Computed values

4H-carborundum (P6₃mc, no. 186), (Si_C–Ti_Si) defect complex, 4H polytype, charge +1, spin 1/2, on the quasi-cubic site of C and the quasi-cubic site of Si, about C3v symmetry, nucleus: Ti with 4 C at 1.97 to 2.16 Å and 4 Si at 2.49 to 2.57 Å, part of the defect, 2.49 Å from the atom with the most spin
functional: DD-PBE0 on HSE06 geometries
remark: transition-metal guests' couplings missed their lab check; the orbital term is left out, and may be large
⁴⁷Ti anisotropic hyperfine coupling b (A∥ = a + 2b): -6.06 MHz